DFT results

Calculations on monoclinic aluminum orthoniobate with r2SCAN+rVV10 yield a shear elastic modulus of 82 GPa and an E-modulus of 216 GPa.
Calculations on GdAsO4 [I41/a] with r²SCAN yield an elongation of the equilibrium morphology of 1, a particle flatness (Wulff model) of 1.29, a fraction of the Wulff shape covered by the predominant {hkl} family of 38 %, a mean surface energy of the equilibrium morphology of 1.12 J m-2, a formation energy E_f of 5 nm NPs of -2.459 eV per atom and a sphericity of the Wulff shape of 0.924.
Calculations on Heusler InAg₂Dy with PBEsol yield an E_form of -0.4 eV per atom.
Calculations on MnCoBi₂O₆ [C2/c] with r2SCAN+U yield a maximum atomic magnetic moment μ_max of 2.75 μ_B, a spontaneous magnetization of 0.59 T and a FM stabilisation energy against the most favourable competing order of 7 meV per magnetic atom.